| formula | case | method | remark | D_0 [eV] |
|---|---|---|---|---|
| gas-phase dissociation Te(OH)(OtBu) → Te(OtBu) + OH | - | r²SCAN-D4//ωB97X-D3(BJ) | not checked against measurements | 2.77 |
| gas-phase dissociation Fe(CO)3(thf) → Fe(CO)2(thf) + CO | thf: tetrahydrofuran | r²SCAN-D4//ωB97X-D3(BJ) | not checked against measurements | 1.76 |
| dissociation of gaseous VCl3(NiPr2) into VCl3 and NiPr2 | - | PBE0-D3(BJ)//ωB97X-D3(BJ) | not checked against measurements | 2.75 |
| gas-phase dissociation CoCp(CO)(py) → Co(CO)(py) + Cp | py: pyridine | r²SCAN-D4//ωB97X-D3(BJ) | not checked against measurements; a ground state's spin is unsure | 2.65 |
| the gas-phase dissociation NbF5(NHMe2) → NbF5 + HNMe2 | - | PBE0-D3(BJ)//ωB97X-D3(BJ) | not checked against measurements | 1.30 |
| dissociation of gaseous Mg(OAc)2 into Mg(OAc) and OAc | - | CCSD(T)//ωB97X-D3(BJ) | not checked against measurements | 5.69 |
| gas-phase dissociation AsH(NEt2)2 → AsH(NEt2) + NEt2 | - | r²SCAN-D4//ωB97X-D3(BJ) | not checked against measurements | 1.91 |
| the gas-phase dissociation NiCl2(SMe2) → NiCl2 + Me2S | - | CCSD(T)//ωB97X-D3(BJ) | not checked against measurements | 1.12 |
| gas-phase dissociation As(iPr)3 → As(iPr)2 + iPr | - | r²SCAN-D4//ωB97X-D3(BJ) | not checked against measurements | 2.14 |
| the gas-phase dissociation CoCp(PMe3) → Co(PMe3) + Cp | - | r²SCAN-D4//ωB97X-D3(BJ) | not checked against measurements; a ground state's spin is unsure | 3.99 |
| gas-phase reaction MoO2Cl2(C4H8O) → MoO2Cl2 + C4H8O | thf: tetrahydrofuran | ωB97M-V//ωB97X-D3(BJ) | not checked against measurements | 0.59 |
| gas-phase dissociation Ru(CO)4(py) → Ru(CO)3(py) + CO | py: pyridine | B2GP-PLYP-D3(BJ)//ωB97X-D3(BJ) | not checked against measurements | 1.16 |
| the gas-phase dissociation MnEt(CO)4 → Mn(CO)4 + C2H5 | - | r²SCAN-D4//ωB97X-D3(BJ) | not checked against measurements; a ground state's spin is unsure | 2.49 |
| the gas-phase dissociation BMe2(NC4H8) → BMe(NC4H8) + CH3 | ligand: pyrrolidino | B2GP-PLYP-D3(BJ)//ωB97X-D3(BJ) | not checked against measurements | 4.31 |
| gas-phase dissociation SeH(hmds) → Se(hmds) + H | hmds: bis(trimethylsilyl)amido | PBE0-D3(BJ)//ωB97X-D3(BJ) | not checked against measurements | 2.72 |
| gas-phase dissociation La(OH)(OEt)2 → La(OEt)2 + OH | - | r²SCAN-D4//ωB97X-D3(BJ) | not checked against measurements | 4.97 |
| the gas-phase dissociation BPhCl2 → BPhCl + Cl | - | ωB97M-V//ωB97X-D3(BJ) | not checked against measurements | 5.33 |
| gas-phase dissociation Ti(NCO)(NMe2)3 → Ti(NMe2)3 + NCO | - | PBE0-D3(BJ)//ωB97X-D3(BJ) | not checked against measurements | 4.90 |
| gas-phase dissociation Mo(NtBu)F → MoF + NtBu | - | CCSD(T)//ωB97X-D3(BJ) | not checked against measurements; some of this molecule's thresholds have a large triples correction | 5.15 |
| the gas-phase dissociation Zr(OMe)4(SMe2) → Zr(OMe)4 + Me2S | - | r²SCAN-D4//ωB97X-D3(BJ) | not checked against measurements | 0.41 |
| gas-phase dissociation NbHEt4 → NbEt4 + H | - | ωB97M-V//ωB97X-D3(BJ) | not checked against measurements | 2.27 |
| gas-phase dissociation CoCp(NCMe) → CoCp + MeCN | NCMe: acetonitrile | ωB97M-V//ωB97X-D3(BJ) | not checked against measurements; a ground state's spin is unsure | 1.36 |
| the gas-phase dissociation CoCp(CO)(OH2) → Co(CO)(OH2) + Cp | - | ωB97M-V//ωB97X-D3(BJ) | not checked against measurements; a ground state's spin is unsure | 3.06 |
| the gas-phase dissociation LaCl2(NHtBu) → LaCl(NHtBu) + Cl | - | ωB97M-V//ωB97X-D3(BJ) | not checked against measurements | 5.44 |